Calculated properties

r2SCAN gives the nitrogen–carbon complex (N_{Si}–C_{i}) in diamond cubic silicon (charge -1, C1 symmetry, local vibrational mode: the highest of 5) a fractional contribution of the defect's nitrogen atom to the kinetic energy of the mode of 0.77, a squared amplitude of the normalized mass-weighted eigenvector on a Si atom 1.75 Å from the defect N of 0.10, a squared amplitude of the normalized mass-weighted eigenvector on a Si atom 1.77 Å from the defect N of 0.07, a squared amplitude of the normalized mass-weighted eigenvector on a Si atom 1.78 Å from the defect N of 0.05 and a displacement angle θ relative to ⟨111⟩ (defect N) of 6 degrees.
r2SCAN gives the hydrogen–nitrogen complex (H_{i}–N_{i}) in 4H-silicon carbide (space group P63mc, #186) (4H polytype, charge +1, Cs symmetry, local vibrational mode: the 2nd highest of 5, a bend or wag of H across its bond to C) a fractional contribution of the defect's hydrogen atom to the kinetic energy of the mode of 0.89, a fractional contribution of the defect's nitrogen atom to the kinetic energy of the mode of 0.08, a squared amplitude of the normalized mass-weighted eigenvector on a C atom 1.09 Å from the defect H of 0.03 and an angle of the mode eigenvector to the crystallographic c axis at the defect's hydrogen atom of 50 degrees.
r2SCAN gives C on Al's site next to C on O's site in α-Al2O3 (space group R-3c) (charge +3, C1 symmetry, local vibrational mode: the 2nd highest of 4, mainly a stretch of O-C) (remark: the structure may be metastable in r2SCAN) a fraction of the mode's kinetic energy on the defect C atom that is closer to its nearest O of 0.71, a fraction of the mode's kinetic energy on one O atom 1.38 Å from the defect C atom of 0.15, a fraction of the mode's kinetic energy on one O atom 1.42 Å from the defect C atom of 0.02 and an angle of the mode eigenvector to the c axis at the defect carbon atom lying closer to its nearest oxygen neighbour of 82 degrees.